DFT results

[PBEsol] triclinic KGaGeSe3S (P1): me* = 0.37 m0
[PBEsol] monoclinic HgAsOSe (C2) (remark: doubtful): me* = 0.82 m0